DFT results

RPBE ΔSCF on r2SCAN+rVV10 geometries run on Ru(0001), with a full layer of H in fcc hollows, surface Ru atom (bonded to 2 H and 9 Ru, and to Mo of the adsorbate; 0.7 Å above the adsorbate-free surface's top heavy atom) beside reacted Mo(NMe2)4 (turned into C8H25MoN4 (with H from the slab, on Ru)), coverage 0.99 per nm² (remark: its lab check passed, but had no case like this; other products may be lower) finished: E_B(Ru 3d5/2) (E_F = 0, calibrated to one experimental line) = 279.99 eV, XPS chemical shift of Ru 3d5/2 from the substrate component = -0.01 eV